Calculated properties

- Al2La (Fd-3m): RPBE + defect scattering theory (remark: not checked against measurements; this defect holds the excess only above a site fraction of about 3e-05 at 400 °C) Δρ_0/Δc for excess Al incorporated as off-centre Al_La, c in at.%, c → 0 38.1 μΩ·cm